DFT results

hexagonal GaN (P63mc, #186), wurtzite phase, under pure shear stress on the (10-10) plane in the [0001] direction / r2SCAN meta-GGA / d(Ga–N) of the most stretched bond at shear strain γ = 17.5%: 2.014 Å / d(Ga–N) of the most stretched bond at shear strain γ = 21%: 2.035 Å / d(Ga–N) of the most stretched bond at shear strain γ = 24.5%: 2.062 Å / d(Ga–N) of the most stretched bond at shear strain γ = 28%: 2.093 Å / d(Ga–N) of the most stretched bond at shear strain γ = 31.5%: 2.127 Å